DFT results

PBE run on tetragonal TiTaO₄ (I-4m2) finished: ΔEf = -2.8 eV/atom
LDA run on hexagonal Mg₂SbTe₂ (P6₃/mmc) (remark: doubtful: it includes the strain energy of another functional's geometry) finished: ΔEf = -0.3 eV/atom
r2SCAN run on hexagonal K₆ZnSe₄ (P6₃mc) finished: ΔEf = -1.3 eV/atom
PBEsol+D3(BJ) run on tetragonal ordered HgSe₀.₅Te₀.₅ (P-4m2) (remark: doubtful: it includes the strain energy of another functional's geometry) finished: ΔEf = -0.1 eV/atom
PET-OMAD-S+D3(BJ) (machine-learned potential) run on monoclinic Y₂ScInN₄ (P2/m) finished: ΔEf = -1.5 eV/atom
PBE run on cubic Fe₃Rh₂₀B₆ (Fm-3m) finished: ΔEf = -0.2 eV/atom
rVV10 run on In8WSSe6 (P3m1) finished: ΔEf = -0.2 eV/atom
PBE run on orthorhombic YPb₂TaO₆ (Pmm2) finished: ΔEf = -2.3 eV/atom
PBE run on cubic V₃Ga₂C (P4₁32) finished: ΔEf = -0.4 eV/atom
r2SCAN run on monoclinic In₄GeO₈ (C2/m) finished: ΔEf = -1.7 eV/atom
LDA run on monoclinic Mg₂CdZnSe₄ (Pm) (remark: doubtful: it includes the strain energy of another functional's geometry) finished: ΔEf = -0.9 eV/atom
LDA run on SnPbO3 (Amm2) finished: ΔEf = -1.7 eV/atom